Computed values

With a mean-field microkinetic model on rev-vdW-DF2 (worse than guessing on published processes), we obtain for a Pt(111) substrate under thermal ALD cycles of CpPtMe3 followed by H₂O₂ (doses: 10 Pa for 2 s then 100 Pa for 10 s, with 5 s purges) (remark: this model missed its lab check; the precursor already loosens a ligand as it lands; the model has no sink for the precursor's carbon, so any that stays limits growth; saturation is unsure, as dense layers rebuild the surface; self-limited growth, with solid C favoured) a net areal density of Pt atoms added per cycle at 100 °C of 0.16 atoms/nm².